Simulation summary

According to r²SCAN, MoCr3 [Fm-3m] has a plasma frequency of 3.28 eV, an rms electron group velocity at EF of 5.01 ×10⁵ m/s, a product of resistivity and mean free path of 24.3 ×10⁻¹⁶ Ω m² and a transport spin polarisation of 12 %.